With r²SCAN+rVV10, we obtain for GaN (P4/nmm) a magnetic moment of 0.00 μB/atom.
With DFT (r2SCAN), we obtain for Pb3Ru3O10 (P23, cubic) a volume of 13.2 Å³/atom.
Calculations on Sr2CaSbBO3 (P6_3/mmc, hexagonal) with DFT (r2SCAN) yield a formation energy of -2.57 eV/atom.
With DFT (r2SCAN), we obtain for double perovskite Ba2ScNbO6 a density of 6.04 g/cm³, an energy above competing phases of -88 meV/atom and a cohesive energy of 6.58 eV/atom.
With r²SCAN+U+rVV10, we obtain for K4Co7O14 (R3, rhombohedral) a formation energy of -1.35 eV/atom.
Calculations on Ta13W6Pb (I4/mmm) with r²SCAN+rVV10, for its lowest face yield a surface energy of 0.40 J/m² and a work function of 4.34 eV.
Calculations on BaCa3Mg8N8 (C2/m, monoclinic) with DFT (r2SCAN) yield a density of 3.38 g/cm³ and a cohesive energy of 3.90 eV/atom.
Calculations on KCa6Bi2SeCl5 (I4mm, tetragonal) with DFT (r2SCAN) yield a theoretical band gap of 1.94 eV.
With DFT (r2SCAN), we obtain for the (01-15) surface of HfV2C2 (R-3m) a surface energy of 2.03 J/m2.
Calculations on ScSbSe3 (Fdd2, orthorhombic) with r²SCAN+rVV10 yield a magnetic moment of 0.00 μB/atom.
Calculations on the (0001) surface of Cs2Ba2SrO4 (R-3m) with r²SCAN+rVV10 yield a semilocal ionisation energy of 1.67 eV and a semilocal electron affinity of -0.33 eV.
Calculations on Ag8PbMg16CdGa6S32 (P222) with r²SCANh yield a theoretical band gap of 1.55 eV.
Calculations on the point defect V_O[0] in Ca4Ga2PaTaO12 (P-1, triclinic) with DFT (r2SCAN) yield a change of the net moment by a vacancy of 0.00 μB.
With DFT (r2SCAN), we obtain for a (10-11)-oriented surface of WB3 (P-6m2, hexagonal) a surface energy of 3.75 J/m2.
With DFT (r2SCAN), we obtain for the (114) surface of Sc3Ag2Zn2 (Immm) a work function of 3.47 eV.
Calculations on Cs3Sc8Zr4O8N8 (R-3m, rhombohedral) with r²SCAN+rVV10 yield a bulk modulus of 132 GPa.
With DFT (r2SCAN), we obtain for YFe11Si (Imm2, orthorhombic) a largest atomic moment of 2.94 μB, a magnetisation of 1.88 T, a size of the spin polarisation at Fermi level of 45 % and a lead of parallel spins over the best other order of 80 meV per magnetic atom.
Calculations on Dion–Jacobson layered perovskite CsBa2Ta3O10 with r²SCAN+rVV10 yield a magnetic moment of 0.00 μB/atom.
With DFT (r2SCAN), we obtain for Cs2AuSi (I-42m) a density of 4.28 g/cm³, an energy above competing phases of 59 meV/atom and a cohesive energy of 2.57 eV/atom.
With r²SCAN+rVV10, we obtain for Li2CdSnTe4 (I-42m, tetragonal) a magnetic moment of 0.00 μB/atom.
With DFT (r2SCAN), we obtain for Zr2NiGe2PS (P4/nmm, tetragonal) a shear modulus of 92 GPa and a Young's modulus of 227 GPa.
With DFT (r2SCAN), we obtain for a (10-14)-oriented surface of Pd2GaSn3 (R-3m, rhombohedral) a work function of 4.32 eV.
With DFT (r2SCAN), we obtain for the point defect V_O[0] in CrSi11O25 (P1, triclinic) a change of the net moment by a vacancy of 2 μB.
With DFT (r2SCAN), we obtain for a (0001)-oriented surface of Co3Ni2BeGe3 (P6_3/mmc, hexagonal) a work function of 4.56 eV.
With r²SCAN+rVV10, we obtain for wulfenite (PbMoO4) a theoretical least direct gap of 3.01 eV.
Calculations on K2Zn2PdO4 (P4_2/m, tetragonal) with DFT (r2SCAN) yield a formation energy of -1.30 eV/atom.
Calculations on Sb4OS3Br4 (P1, triclinic) with DFT (r2SCAN) yield a volume of 28.4 Å³/atom.
With hybrid DFT (HSE06), we obtain for TlCuThSeS2 (Cmcm, orthorhombic) a theoretical least direct gap of 2.87 eV.
With r²SCAN+rVV10, we obtain for Pb7SnTe8 (Fm-3m) a formation energy of -0.46 eV/atom.
Calculations on MgCd2O3 (Cmc2_1, orthorhombic) with DFT (r2SCAN) yield a formation energy of -1.75 eV/atom.
Calculations on a (100)-oriented surface of VFeBi (F-43m, cubic) with DFT (r2SCAN) yield a work function of 3.77 eV.
Calculations on a (021)-oriented surface of LiCuSnS3 (Cc, monoclinic) with DFT (r2SCAN) (remark: may be polar) yield a surface energy of 0.51 J/m2.